First-principles data

At the r2SCAN+rVV10 level, Pa₂Os (space group I4/mcm) shows a heat of formation of -0.27 eV per atom.
At the r2SCAN meta-GGA level, Nb13Pd3 (space group R-3m) shows a heat of formation of -0.11 eV per atom.
At the r2SCAN+rVV10 level, BiInS₂ (space group P2₁/m) shows a heat of formation of -0.56 eV per atom.
At the r2SCAN meta-GGA level, Ruddlesden-Popper SrSm₂Al₂O₇ shows a heat of formation of -3.53 eV per atom.
According to r2SCAN meta-GGA, AlSiO₃ (space group P3̄1m) has a heat of formation of -2.77 eV per atom.
According to r2SCAN+rVV10, TaNbB (space group Cmcm) has a heat of formation of -0.59 eV per atom.
At the r2SCAN meta-GGA level, Cd₂OS (space group I4̄2d) shows a heat of formation of -0.96 eV per atom.
According to r2SCAN meta-GGA, SrFe₂OS₂ (space group Pmmn) has a heat of formation of -1.49 eV per atom.
According to r2SCAN meta-GGA, Nb2Te4O13 (space group Pc) has a heat of formation of -1.73 eV per atom.
At the r2SCAN+rVV10 level, NaAgCl₄ (space group P2₁/c) shows a heat of formation of -1.02 eV per atom.
At the r2SCAN meta-GGA level, Ti2VIn (space group P4/mmm) shows a heat of formation of -0.19 eV per atom.
At the HSE06+D3 level, Ga2SbP (space group I-42d) shows a heat of formation of -0.31 eV per atom.
At the r2SCAN meta-GGA level, Ba3LaO4 (space group C2/m) shows a heat of formation of -2.86 eV per atom.
At the r2SCAN meta-GGA level, Cu3InTe4 (space group P3m1) shows a heat of formation of -0.13 eV per atom.
According to r2SCAN meta-GGA, BaZn (space group Pnma) has a heat of formation of -0.18 eV per atom.
At the r2SCAN+rVV10 level, K₂Ce₂S₅ (space group Cmce) shows a heat of formation of -1.90 eV per atom.